Computed values

compound  symmetry  theory  result
Al7Ti8NbN16  P-1  r2SCAN  compression modulus 282 GPa
orthorhombic Sr2BN2F  Pnma, #62  r²SCAN+U ΔSCF, scaled to measurement  est. first 4f-to-5d transition energy of Ce(III) in absorption 2.82 eV